Simulation summary

| crystal | space group | case | method | remark | result |
|---|---|---|---|---|---|
| In$_3$Pt$_2$RhLa$_3$ | P31m | - | DFT-r2SCAN | - | density of states N(E) averaged over approximately E$_F$ ± 0.4 eV 0.678 states/eV per atom |
| Ga$_5$InSe$_2$S$_4$ | Cm | $\mathrm{Te_{Se}}$ (site 2 of 2), 1 in 6 | GLLB-SC | - | calculated widest band gap in the vicinity of the Fermi level 2.035 eV; calculated occupied-unoccupied gap 2.035 eV |
| MoSc$_2$Si$_2$ | P4/mbm | - | SevenNet-0 (machine-learned potential) | - | bulk modulus B$_0$ 131 GPa |
| ZnInNO | Pmc21 | - | DFT-HSE06 | - | calculated electronic band gap 1.09 eV |
| BiSnAg$_4$ | F$\bar{4}$3m | $\mathrm{Si_{Bi}}$, 1 in 4 | PET-OMat-S (machine-learned potential) | - | substitutional energy 0.93 eV |
| NiPt$_4$Co | P4/mmm | (110)-oriented surface, 3.8 Å film | DFT-r2SCAN | - | surface formation energy 2.26 J/m2 |
| LaNiGe3 | I4mm | - | HISS | - | density of states N(E) averaged over approximately E$_F$ ± 0.2 eV 0.180 states/eV per atom |
| Al$_3$Zn | C2/m | (010)-oriented surface, 8.4 Å film | DFT-PBEsol | - | density of states N(E) averaged over approximately E$_F$ ± 0.2 eV 0.420 states/eV per atom |
| Zn3Mo2O9 | P21/m | Ir substituting for Zn (site 2 of 3), 1 in 6 | DFT-r2SCAN | doubtful: two programs disagree under PBEsol | largest single-site spin moment (m$_{max}$) 0.752 Bohr magnetons |
| AlZn$_3$Ag$_3$ | P6$_3$/m | $\mathrm{Zn_{Al}}^{×}$, 28-atom cell, from the pure elements | DFT-r2SCAN | - | E$_f$ 0.01 eV |
| AlCoTi | Cmcm | (001)-oriented surface, 10.0 Å film | DFT-PBEsol | - | surface formation energy 2.18 J/m2 |
| ZnCu$_2$Zr$_2$ | P4/mbm | $\mathrm{V_{Zn}}^{×}$, 30-atom cell | DFT-r2SCAN | - | avg. 1NN radial relaxation around the defect (+ outward, − inward) 0.039 Å; maximum atomic displacement in the host lattice 0.134 Å |
| Rh$_3$V | P6$_3$/mmc | - | DFT-r2SCAN | - | formation energy -0.42 eV atom⁻¹ |
| Zn$_5$NiTi$_2$ | I4/mmm | (100)-oriented surface, 9.6 Å film | DFT (LDA) | doubtful: it includes the strain energy of another functional's geometry | surface formation energy 1.86 J/m2 |
| monoclinic aluminum niobate | - | $\mathrm{Ru_{Nb}}$, 1 in 6 | DFT-HSE06 | - | a-axis lattice constant 12.09 Å; lattice parameter b 3.763 Å; c lattice constant 6.421 Å; average nearest-neighbor distance at the 6-coordinate dopant site 1.950 Å; volumetric strain based on volume per atom -0.637 % |
| Ta4W2Mo3 | P-3m1 | - | DFT-r2SCAN | - | a-axis lattice constant 4.538 Å; c lattice constant 8.372 Å |
| Cs2SrSn2Se4 | C2/m | - | DFT-PBEsol | - | average electron effective mass 0.32 mₑ |
| Mo$_4$As$_3$P | Pm | - | DFT-r2SCAN | - | average distance from As to its 8 nearest neighbors 2.678 Å; average distance from P to its 8 nearest neighbors 2.630 Å |
| La$_4$NS$_3$Cl$_3$ | P6$_3$mc | $\mathrm{As_{N}}$, 1 in 4 | DFT-HSE06 | - | calculated widest band gap in the vicinity of the Fermi level 3.037 eV; calculated occupied-unoccupied gap 3.037 eV |
| AuKBr$_3$ | - | slab cut parallel to the (100) plane, about 11 Å thick (on the ordered crystal's own axes), with Cl for the outermost Br | DFT-PBEsol | doubtful | distance from a substituted site to the nearest host atom in the film 2.315 Å |
| Ta$_2$Ti | I4/mmm | (110)-oriented surface, 7.0 Å film | DFT-HSE06 | - | calculated electronic band gap 0.00 eV |
| AlCo$_2$Si$_2$ | P$\bar{3}$m1 | $\mathrm{As_{Co}}$, 8.33% As | DFT-HSE06 | - | density of states N(E) averaged over approximately E$_F$ ± 0.4 eV 0.167 states/eV per atom |
| Bi$_5$Ca$_8$S | I$\bar{4}$ | - | LAK | - | density of states N(E) averaged over approximately E$_F$ ± 0.4 eV 0.395 states/eV per atom |
| AlTiTaO6 | P42nm | (100) surface, 6.9 Å film | DFT-PBEsol | - | calculated electronic band gap 2.42 eV |
| Co3Cu | P4/mmm | (110) surface, 8.7 Å film | DFT-PBEsol | - | density of states N(E) averaged over approximately E$_F$ ± 0.2 eV 1.131 states/eV per atom; spin polarisation in the vicinity of the Fermi level -73.91 %; largest single-site spin moment (m$_{max}$) 1.846 Bohr magnetons |
| ZrZn$_2$Ge$_2$ | Cmcm | (110)-oriented surface, 11.2 Å film | r2SCAN+D3(BJ)-ATM | - | surface formation energy 1.54 J/m2 |
| M-type terbium tantalate | - | (010)-oriented surface, 10.9 Å film | HSE12 | - | ionization potential (IP) 8.01 eV |
| Ta3In | - | (110) film, about 7 Å thick | DFT-PBEsol | - | a-axis lattice constant 4.821 Å; lattice parameter b 6.319 Å; average nearest-neighbor distance ⟨d$_{NN}$⟩ 2.792 Å; thickness between the outermost atoms 5.536 Å |
| TiZrHf$_3$N$_5$ | R3m | $\mathrm{B_{N}}$ (site 2 of 5), 1 in 20 | r2SCAN+SOC | doubtful: it includes the strain energy of another functional's geometry | substitutional energy 2.06 eV |
| Al$_8$CoRu$_7$ | Cmmm | $\mathrm{Fe_{Ru}}$ (site 1 of 4), 1 in 14 | BEEF-vdW | - | density of states N(E) averaged over approximately E$_F$ ± 0.4 eV 0.734 states/eV per atom; spin polarisation in the vicinity of the Fermi level -9.00 %; largest single-site spin moment (m$_{max}$) 1.981 Bohr magnetons |
| MoCu$_2$Se$_4$ | I$\bar{4}$2m | $\mathrm{V_{Mo}}^{×}$, 35-atom cell, from the pure elements | DFT (LDA) | - | E$_f$ 3.17 eV |
| NbTaN | P$\bar{3}$m1 | - | OFR2 | - | density of states N(E) averaged over approximately E$_F$ ± 0.4 eV 0.446 states/eV per atom |